First-principles data

At the r²SCAN+rVV10 level, a Ga dangling bond (backed by three N) near the interface of Al2O3 on Al0.25Ga0.75N(0001) (0.9 Å into the Al0.25Ga0.75N from interface 1, the Ga face, (0001), of Al0.25Ga0.75N against Al2O3, total charge 0, reaction: Ga• + HCl → Ga-Cl + H) (remark: one path at one site in one model; the released atom ends up bonded, not free; not checked against measurements) shows an initial-state energy relative to the isolated neutral dangling bond and gas-phase HCl of 1.68 eV, an apparent reaction barrier measured from the isolated neutral dangling bond and gaseous HCl of 1.73 eV, a final-state energy relative to the isolated neutral dangling bond and gas-phase HCl of 1.12 eV and a ΔE of reaction, isolated reactants to isolated products of 1.21 eV.

At the HISS level, a near-interface Si dangling bond with one Si–Si and two Si–O back bonds in a stack of SiO2 on Si0.75Ge0.25(110) coherently strained to Si (1.4 Å into the amorphous SiO2 from interface 1, total charge 0, reaction: Si• + HCl → Si-Cl + H) (remark: one path at one site in one model; not checked against measurements) shows an initial-state energy relative to the isolated neutral dangling bond and gas-phase HCl of 0.59 eV, an apparent reaction barrier measured from the isolated neutral dangling bond and gaseous HCl of 1.36 eV, a final-state energy relative to the isolated neutral dangling bond and gas-phase HCl of 0.46 eV and a ΔE of reaction, isolated reactants to isolated products of 0.36 eV.

According to RPBE, a dangling bond on a Si atom with two Si-Ge bonds and one Si-O bond near the interface of a HfO2/SiO2 gate stack on Si0.75Ge0.25(001) pseudomorphically strained to Si (0.4 Å into the Si0.75Ge0.25 from interface 4, the lower (001) face of Si0.75Ge0.25 against SiO2, total charge 0, reaction: Si• + HCl → Si-Cl + H) (remark: one path at one site in one model; the released atom ends up bonded, not free; not checked against measurements) has an initial-state energy relative to the isolated neutral dangling bond and gas-phase HCl of 0.22 eV, an apparent reaction barrier measured from the isolated neutral dangling bond and gaseous HCl of 0.90 eV and a ΔE of reaction, isolated reactants to isolated products of 0.60 eV.

According to RPBE, a Ga dangling bond with two As and one O back-bond near the Al2O3/cation-terminated In0.5Ga0.5As(001) interface (0.5 Å into the In0.5Ga0.5As from interface 2, the lower cation-terminated (001) face of In0.5Ga0.5As against Al2O3, total charge 0, reaction: Ga• + HCl → Ga-Cl + H) (remark: one path at one site in one model; the dangling bond's spin starts on another atom; the released atom ends up bonded, not free; not checked against measurements) has an initial-state energy relative to the isolated neutral dangling bond and gas-phase HCl of 0.93 eV, an apparent reaction barrier measured from the isolated neutral dangling bond and gaseous HCl of 1.03 eV and a ΔE of reaction, isolated reactants to isolated products of 1.32 eV.

According to HSE06, a Si dangling bond (backed by two Si and one O) near the interface of Al2O3 on Si(001) (0.6 Å into the Si from interface 1, the upper (001) face of Si against Al2O3, total charge 0, reaction: Si• + HCl → Si-Cl + H) (remark: one path at one site in one model; the released atom ends up bonded, not free; not checked against measurements) has an initial-state energy relative to the isolated neutral dangling bond and gas-phase HCl of 1.20 eV and a ΔE of reaction, isolated reactants to isolated products of 1.08 eV.

At the RPBE level, a germanium dangling bond back-bonded to three oxygen atoms near the interface of GeO2 with Ge(001) (3.7 Å into the amorphous GeO2 from interface 2, total charge 0, reaction: Ge• + HCl → Ge-Cl + H) (remark: one path at one site in one model; the released atom ends up bonded, not free; an end point may not be fully relaxed; the path dips below its start; not checked against measurements) shows an initial-state energy relative to the isolated neutral dangling bond and gas-phase HCl of 0.39 eV.

According to r2SCAN, a near-interface Si dangling bond with three O neighbours in SiO2/Si(001) (model 2) (2.6 Å into the amorphous SiO2 from interface 1, total charge 0, reaction: among the atoms of Si• + HCl, a step that breaks H-Cl and Si-H and forms Si-H and Si-Cl) (remark: one path at one site in one model; not checked against measurements) has an initial-state energy relative to the isolated neutral dangling bond and gas-phase HCl of -0.58 eV, a final-state energy relative to the isolated neutral dangling bond and gas-phase HCl of -0.07 eV and a ΔE of reaction, isolated reactants to isolated products of -0.02 eV.

According to r²SCAN+rVV10, a Si dangling bond (backed by two Si and one O) near the interface of HfO2/SiO2 on Si(001) (0.6 Å into the Si from interface 1, the upper (001) face of Si against SiO2, total charge 0, reaction: Si• + HCl → Si-Cl + H) (remark: one path at one site in one model; the released atom ends up bonded, not free; not checked against measurements) has an initial-state energy relative to the isolated neutral dangling bond and gas-phase HCl of 0.24 eV, an apparent reaction barrier measured from the isolated neutral dangling bond and gaseous HCl of 0.69 eV and a ΔE of reaction, isolated reactants to isolated products of 0.38 eV.

According to LC-ωPBE, Si DB with N_2O backbonding near the Si2N2O/Si(001) interface (3.5 Å into the amorphous Si2N2O from interface 1, total charge 0, reaction: Si• + HCl → Si-Cl + H) (remark: one path at one site in one model; an end point may not be fully relaxed; the path dips below its start; not checked against measurements) has an initial-state energy relative to the isolated neutral dangling bond and gas-phase HCl of 1.21 eV.

At the HISS level, Si DB with N_2O backbonding near the Si4O5N2/Si(001) interface (1.9 Å into the amorphous Si4O5N2 from interface 1, total charge 0, reaction: Si• + HCl → Si-Cl + H) (remark: one path at one site in one model; an end point may not be fully relaxed; not checked against measurements) shows an initial-state energy relative to the isolated neutral dangling bond and gas-phase HCl of -0.09 eV, an apparent reaction barrier measured from the isolated neutral dangling bond and gaseous HCl of 0.88 eV, a final-state energy relative to the isolated neutral dangling bond and gas-phase HCl of 0.16 eV and a ΔE of reaction, isolated reactants to isolated products of 0.08 eV.

At the r²SCAN+rVV10 level, a Si dangling bond backed by two C and one N near the nitrided SiO2/4H-SiC(11-20) interface (0.6 Å into the 4H-SiC from interface 1, total charge 0, reaction: Si• + HCl → Si-Cl + H) (remark: one path at one site in one model; the start is hardly a minimum; the reactants have a lower arrangement; not checked against measurements) shows an initial-state energy relative to the isolated neutral dangling bond and gas-phase HCl of 0.45 eV.